{"compound": "pseudomorphic gold on palladium (110)", "method": "PBEsol", "remark": "the same calculation in r2SCAN+rVV10 missed its lab check on wetting", "incremental formation energy per atom of layer 1 vs. unstrained bulk metal (negative values indicate wetting) [eV]": -0.49, "film growth energy per atom for monolayer 2, referenced to the relaxed bulk metal [eV]": -0.06, "film growth energy per atom for monolayer 3, referenced to the relaxed bulk metal [eV]": -0.03, "change in surface free energy from the first ML at 0 K, with the metal chemical potential set to the bulk metal [J/m2]": -0.74, "first-layer binding energy per atom with respect to isolated gas-phase atoms (positive if bound) [eV]": 4.22, "energy per atom to bury the first monolayer beneath the top substrate layer [eV]": 0.27}
{"compound": "bare Ru(0001) slab", "system": "HfCl4 adsorbed on a full inhibitor layer of 1,3-dimethylimidazol-2-ylidene (bound by IMe → C5H7N2* + ½ H2; 3.8 per nm²), less one molecule per cell,, lateral cell area: 1.57 nm²", "method": "r2SCAN+rVV10", "remark": "not checked against measurements", "adsorption energy of the intact molecule, negative when bound [eV]": -1.59}
{"compound": "monoclinic P21/c polymorph of HfO2 doped with strontium (6.25% of metal sites, each cation plane normal to the polar phase's b axis filled before the adjacent one is started) and compensated by oxygen vacancies (3.12% of oxygen sites)", "system": "fully relaxed Hf30Sr2O62 supercell", "method": "LDA", "⟨ε^S⟩, static relative permittivity": 17.3, "minimum principal value of the static relative permittivity tensor at fixed strain": 14.4, "intermediate principal value of the clamped static dielectric tensor": 17.9, "highest principal static k value at fixed strain": 19.4}
{"compound": "non-crystalline SiCN hydrogenated to 39 at.% H (cell formula Si36N22C28H54)", "system": "reaction Si-CH3 + H2S → Si-SH + CH4 of one molecule with one Si-CH3 bond, at one 1.87 Å bond picked for a low product, with the attacked Si bonded to 2 N and 2 C, and the leaving C to 3 H and 1 Si at angles of 109°, 110° and 114° to the bond, in the product", "method": "r2SCAN+rVV10", "remark": "the glass is a bond-switching model", "internuclear distance r between the attacked silicon and the sulfur of the attacking molecule [Å]": 2.18}
{"compound": "amorphous ternary oxide containing indium and zinc in a mole ratio of 1 to 3", "system": "O atom (bonded to 1 In and 3 Zn at 1.95 to 2.05 Å), pristine structure from quench run 2", "method": "r2SCAN", "remark": "such values missed their lab check; a learned potential made the glass", "¹⁷O NMR quadrupolar coupling parameter C_Q [MHz]": -1.63, "quadrupole asymmetry parameter η": 0.57}
{"compound": "rhodium aluminide", "space_group": "Pm-3m, #221", "system": "fluorine trapped by the rhodium vacancy", "method": "r2SCAN", "remark": "not checked against measurements", "common logarithm of the vacancy content per matrix atom that puts half of the F in F–vacancy complexes at 100 °C": -38.6, "common logarithm of the vacancy content per matrix atom that puts half of the F in F–vacancy complexes at 400 °C": -22.0, "common logarithm of the vacancy content per matrix atom that puts half of the F in F–vacancy complexes at 800 °C": -14.4}
{"compound": "hafnium dioxide", "space_group": "P2_1/c, #14", "system": "(-111) cleavage, monoclinic baddeleyite phase, a < b < c, β = 100°, cleaved between atomic layers 0.67 Å apart, both surfaces O-terminated", "method": "r2SCAN", "dangling-bond density of the as-cut surface [per nm²]": 18.3, "longitudinal modulus along the plane normal [GPa]": 378}
{"compound": "gas-phase reaction BiH2(NH2) → BiH2 + NH2", "method": "a collision-limit estimate on PBE0-D3(BJ)", "remark": "not checked against measurements", "common logarithm of an upper bound on the high-pressure-limit rate constant in s⁻¹ at 200 °C": -5.7, "common logarithm of an upper bound on the high-pressure-limit rate constant in s⁻¹ at 300 °C": -1.7, "common logarithm of an upper bound on the high-pressure-limit rate constant in s⁻¹ at 400 °C": 1.1}
{"compound": "gaseous SeHEt", "system": "name: ethylhydridoselenium", "method": "ωB97M-V//ωB97X-D3(BJ)", "remark": "not checked against measurements", "adiabatic IE [eV]": 8.74}
{"compound": "gas-phase reaction HfCpCl3 + Si(OCH3)(OSiH3)3 → Hf(OSi(OSiH3)3)Cl3 + cyclo[CH(CH3)CHCHCHCH]", "system": "second reactant: a molecular model of a methoxy group; surface modeled: silica", "method": "PW6B95-D3(BJ)//ωB97X-D3(BJ)", "remark": "not checked against measurements; another of the model's groups binds in the highest saddle, which may lie too low", "activation enthalpy at 298 K relative to the separated reactants on the singlet surface [kJ/mol]": 217.6}
{"compound": "YAG (yttrium aluminum garnet)", "system": "Na_Al, Wyckoff 16a site, 6-fold coordinated by O, mean neighbour distance 1.92 Å", "method": "DD-RSH-CAM", "remark": "this charge state isn't settled", "Na–O nearest-neighbour bond length for charge -2 [Å]": 2.21, "Δr(Na) from the lattice site, q = -2 [Å]": 0.00}
{"compound": "(Zn, Ta)-codoped GaN in the rocksalt structure (33.3% and 16.7% of cation sites, respectively)", "system": "0 GPa, Ga24Zn16Ta8N48 quasirandom supercell, single configuration", "method": "r2SCAN+rVV10", "effective CN of Ga": 5.6, "mean bond length at Ga sites [Å]": 2.102, "effective CN of Ta": 5.5, "mean bond length at Ta sites [Å]": 2.081, "effective CN of Zn": 5.7, "mean bond length at Zn sites [Å]": 2.195}
{"compound": "gas-phase reaction SiCl(CH3)3 + N2H4 → SiCl(CH3)2(NHNH2) + CH4", "method": "ωB97M-V//ωB97X-D3(BJ)", "enthalpy of reaction at 298 K [kJ/mol]": -65.6, "ΔG of reaction at 100 °C and 1 bar [kJ/mol]": -60.8, "ΔG of reaction at 200 °C and 1 bar [kJ/mol]": -59.3, "ΔG of reaction at 300 °C and 1 bar [kJ/mol]": -57.7, "ΔG of reaction at 400 °C and 1 bar [kJ/mol]": -56.0}
{"compound": "Cl on O's site in amorphous InGaZnO4 of low density (4.75 g/cm³)", "system": "at an O site originally bonded to Zn at 2.06 Å, In at 2.07 Å, In at 2.09 Å", "method": "HSE06", "remark": "a learned potential made the glass; not checked against measurements; one site in one model; the ion has left its site, so it's more like an interstitial near a neutral vacancy", "(+1/-1) level's depth below the conduction band minimum [eV]": 0.04}
{"compound": "4H-silicon carbide", "system": "Fe_i, 4H phase, charge q = 0, 2 unpaired spins", "method": "PBEsol", "remark": "from a small supercell, whose images affect the defect strongly; rough, as its distortion may be an artifact of one k-point", "Fe–Si distance (3rd nearest Si atom) [Å]": 2.26, "spring constant for stretching between iron and the 3rd closest silicon atom [eV/Å²]": 7.3, "4th shortest Fe–Si interatomic distance [Å]": 2.28, "bond-stretching force constant k between Fe and its 4th closest Si atom [eV/Å²]": 4.3, "Fe–Si distance (5th to 6th nearest Si atoms) [Å]": 2.31, "Fe–Si stretching force constant for the 5th to 6th nearest Si atoms [eV/Å²]": 4.8}
{"compound": "2H-MoS2", "space_group": "P63/mmc", "system": "Bi on S's site", "method": "HSE06", "remark": "not checked against measurements", "emission bandwidth at 300 K for electron capture by a center of charge 0 [eV]": 0.17}
{"compound": "gas-phase reaction Al(EtCp)(CH3)2 → Al(cyclo[C(CH2CH2)CHCHCHCH])(CH3) + CH4", "method": "r2SCAN-D4//PBE0-D3(BJ)", "remark": "the same calculation in ωB97M-V missed its lab check on main-group barriers", "one-step enthalpy of activation, 298 K [kJ/mol]": 187.1}
{"compound": "monoclinic (P21/c) HfO2 with Y on 12.5% of the cation sites and compensating vacancies on 3.12% of the O sites, with the dopants clustered on neighbouring sites", "system": "stress-free, Hf28Y4O62 cell", "method": "r2SCAN+rVV10", "mean qB(Y) [e]": 2.23, "mean qB(Hf) [e]": 2.72, "mean qB(O) [e]": -1.37}
{"compound": "ferroelectric LiNbO3", "space_group": "R3c", "system": "interstitial H", "method": "DD-RSH-CAM", "remark": "a lower state may be missing; not checked against measurements", "zero-phonon energy for hole capture at a centre of charge 0 [eV]": 5.13, "Franck–Condon shift for hole capture at charge 0 [eV]": 1.06, "mean phonon energy Eph for capture of a hole by the 0 charge state [meV]": 92, "lower-bound estimate of the Huang–Rhys parameter S for hole trapping in charge state 0": 11.5, "classical barrier ΔEb for non-radiative hole capture in the 0 charge state [eV]": 3.93, "emission maximum assuming radiative hole capture by a center of charge 0 [eV]": 4.08}
{"compound": "dissociative electron capture by gaseous SFCl to give SF + Cl⁻", "method": "PBE0-D3(BJ)//ωB97X-D3(BJ)", "remark": "not checked against measurements", "thermodynamic threshold (T = 0 K) [eV]": -0.68}
{"compound": "product complex of the gas-phase protolysis Mo(CH2CHCH2)Cp(CO)2 + HCl → Mo(CH2CHCH2)Cl(CO)2 + CpH", "system": "in the singlet electronic state", "method": "ωB97X-D3(BJ)", "S − ΣS(free reactants) at 298 K, 1 bar [J/(mol K)]": -150.0, "Hirshfeld charge of the first reactant fragment [e]": 0.30}
{"compound": "delta-ZnCl2 (100)", "system": "reaction Zn* + 2 Cl* + 2 N2H4(g) → Zn vacancy + ZnCl2(N2H4)2(g) at a top Zn atom (originally bonded to 4 Cl), lateral cell area of 1.82 nm²", "method": "HSE06-D3(BJ)//r2SCAN+rVV10", "remark": "not checked against measurements", "net reaction energy per atom removed [eV]": 0.62}
{"compound": "TiI4/SiH2Cl2 thermal ALD process for TiSi2 on Si-terminated C49 TiSi2(021) (a < c < b setting)", "system": "doses: 10 Pa for 2 s then 100 Pa for 10 s, with 5 s purges", "method": "a mean-field microkinetic model on rev-vdW-DF2 (worse than guessing on published processes)", "remark": "this model missed its lab check; no growth of TiSi2, with solid TiCl3 favoured; that may be false, as this functional puts deposition too far uphill; not yet steady", "net Si GPC at 100 °C [atoms/nm²]": 0.00, "net Ti GPC at 100 °C [atoms/nm²]": 0.00}
{"compound": "aqueous [Sb(C2H3O2)(OH)2(H2O)]", "system": "square pyramidal, singlet, ligand bound by 2 carboxyl O; ligand, in any protonation state: acetate", "method": "B3LYP-D4/C-PCM with 12 explicit outer waters", "avg. d(Sb–O_carboxyl) [Å]": 2.555, "mean Sb–O(hydroxido) bond length [Å]": 2.008, "mean Sb–O(aqua) distance [Å]": 2.531, "hydrogen-bond number NHB (donor: solute, acceptor: outer waters)": 3, "hydrogen-bond number NHB (donor: outer waters, acceptor: solute)": 6}
{"compound": "As_Co in CoSi(100) (Co/Si-terminated, site depth 3.0 Å)", "method": "BEEF-vdW on rescaled rev-vdW-DF2 geometries", "remark": "the same calculation in rev-vdW-DF2 missed its lab check on pure metals; the clean slab may be magnetic; metastable, as a structure with a displaced host atom lies over 1 eV lower", "E_sub (As from AsH3(g) − 3/2 H2(g), Co to FM bulk Co) [eV]": 2.95}
{"compound": "hydroxylated m-ZrO2(-111) with 4.5 bridging OH/nm²", "system": "reaction O-H* + Ru(tmm)(CO)3 → O-Ru(CO)3(tmm·H)* (Ru(tmm)(CO)3 = tricarbonyl(trimethylenemethane)ruthenium) at a full inhibitor layer of 3-hexyne (bound by hexyne + H* → C6H11*; 3.0 per nm²), lateral cell area: 1.33 nm²", "method": "optB88-vdW//r2SCAN+rVV10", "remark": "not checked against measurements", "ΔE_rxn (separated reactants → adsorbed products) [eV]": 2.21}
{"compound": "the gas-phase reaction CH3NC(CH3)NCH2 → CH3NCCH2 + CH2NH", "method": "CCSD(T)//PBE0-D3(BJ)", "remark": "the same calculation in ωB97M-V missed its lab check on main-group barriers", "one-step enthalpy of activation, 298 K [kJ/mol]": 312.3}
{"compound": "β-Si3N4(0001) with mixed OH/NH termination (6.0 and 6.0 groups per nm², respectively)", "system": "reaction O-H* + Mo(C6H6)2 → O-Mo(C6H6)(C6H6·H)*, lateral cell area: 1.50 nm²", "method": "ωB97M-V//r2SCAN+rVV10", "remark": "r2SCAN+rVV10 missed its lab check on barriers; a lower path may exist; a structure isn't fully relaxed; the slab has a lower form", "TS energy relative to separated reactants [eV]": 0.93}
{"compound": "4.5×10²⁰ cm⁻³ As-doped SiC (polytype 3C, F-43m, Si-site dopant fraction 0.926%)", "system": "regularly spaced neutral dopants, constrained to the pristine r2SCAN cell, no SO coupling", "method": "LAK on r2SCAN geometries", "remark": "the same calculation in HSE06 missed its lab check", "calculated Eg(charged) − Eg(neutral) for the undoped host with as many extra electrons in jellium [eV]": -0.015, "optical mass m_opt with the donors replaced by host atoms and jellium at the same free-electron count [m_e]": 0.336, "unscreened plasma energy Ep of the undoped host with an equal conduction-electron density on a uniform positive background [eV]": 1.36}
{"compound": "α-aluminium oxide", "system": "V_O–C_Al center, charge 0, spin 1/2, about C1 symmetry, nucleus: C with 2 O at 1.47 Å and 1 Al at 2.23 Å, part of the defect and with the most spin", "method": "r2SCAN on HSE06 geometries", "remark": "this charge is never the stable one", "integrated spin magnetization in the atom's Voronoi volume [electrons]": 0.756}
{"compound": "silicon-I", "system": "Ga_Si–B_Si center, most favourable atomic arrangement for each defect charge", "method": "HSE06", "remark": "the pair may not be bound", "(-1/-2) level relative to the valence band maximum [eV]": 0.43, "pressure dependence of the (-1/-2) level above EV, d(ET − EV)/dP [meV/GPa]": -9, "pressure coefficient of EC − ε(-1/-2) [meV/GPa]": -8}
{"compound": "Sr2Au6Ga3", "space_group": "R-3c", "method": "r2SCAN", "lattice parameter a (hexagonal setting) [Å]": 8.484, "c-axis length of the hexagonal unit cell [Å]": 21.912}